* CdGaPt2 (space group #123): DFT-PBEsol (remark: doubtful) mean Fermi velocity 8.480 10⁵ m/s
* B4N3P (space group #8), under biaxial strain of -1.5% in the (001) plane, other dimensions fixed: DFT-PBEsol energy relative to the unstrained cell 8.063 meV/atom, mean in-plane stress, positive in tension -12.09 GPa
* AsCaMg2Sb (space group #156): DFT-PBEsol volume 25.4 Å³ per atom
* Ba2SrTe3 (space group P-3m1): DFT (r2SCAN) formation energy -2.09 eV per atom
* O4SrW (space group #13): RPA@r²SCAN (remark: doubtful: it includes the strain energy of another functional's geometry) formation energy -2.75 eV per atom; vs lab value: O4SrW (I41/a): formation enthalpy -1635 kJ/mol, or -2.8243 eV/atom (298 K)
* S2SnZn (space group #12): HSEsol calculated band gap 0.22 eV
* InAlWO6 (space group P-31c), +1% biaxial strain in the (0001) plane: r²SCAN+D3(BJ)-ATM static dielectric constant 22.7
* In3Au6Bi2Sb (space group P1): HISS+SOC density of states within about 0.4 eV of the Fermi level 0.326 states/eV per atom
* InSn (space group P63/mmc): DFT (r2SCAN) density 6.694 g/cm³, mean distance to the nearest neighbour 3.082 Å, lattice constant a 4.533 Å, lattice constant c 6.512 Å, mean distance from the In site to its 8 nearest neighbours 3.125 Å
* Pb3O4 (space group Pbam), -0.75% biaxial strain in the (100) plane: PET-OMat-S (machine-learned potential) energy relative to the unstrained cell 0.730 meV/atom, mean in-plane stress, positive in tension -0.897 GPa
* MoS8Sn2Te (space group #156): DFT (r2SCAN) (remark: doubtful: it includes the strain energy of another functional's geometry) formation energy -0.16 eV per atom
* ordered MgS0.5Se0.5 (space group #122): PET-OMat-S (machine-learned potential) energy relative to the R-3m structure -10.88 meV/atom
* GaBP2 (space group R3m), +1% biaxial strain in the (0001) plane: r²SCAN50 calculated smallest direct gap 4.293 eV
* ordered In0.5Ga0.5S0.75Se0.25 (space group #160), under biaxial strain of +2% in the (0001) plane: HSE06+D3(BJ) lowest optical phonon at the zone centre (negative if imaginary) 24.73 cm⁻¹
* ordered Mg0.5Zn1.5GeO4 (space group #8): DFT-PBEsol mean electronic relative permittivity 4.595, long-wavelength refractive index (mean over directions) 2.144
* Cd2Hg5Te7 (space group R3m): MS-B86bl (remark: doubtful: it includes the strain energy of another functional's geometry) formation energy -0.28 eV per atom